Crystal	Symmetry	System	Theory	Calculated band-gap energy [eV]
ZrRu2Si2	I4/mmm	-	DFT (LDA)	0.00
RhCu2Al3	P4/mmm	-	M06-SX	0.00
Al3NP2	C222	-	DFT-HSE06	0.79
L10 PtCd	-	-	TPSS	0.00
SnZr3STe7	P3m1	-2.4% (0001) biaxial strain	r²SCAN+rVV10	0.00
Na2ThSb2	P-3m1	-	DD-r²SCANH	1.53
CsAcTeSe	R3m	-1% strain applied along the [11-20] axis	HISS	2.92
InGa3P3As	R3m	-1.5% (0001) biaxial strain	GW (G0W0@HSE06)	1.47
NaLuO2	P6_3/mmc	-	DFT-HSE06	5.27
AlB2N3	Imm2	-1% biaxial strain in the (010) plane	DFT-HSE06	4.47
Au4CuSi	P4/mmm	-	r²SCAN+SOC	0.00
NaBeSb	P6_3/mmc	-	DFT-HSE06	1.49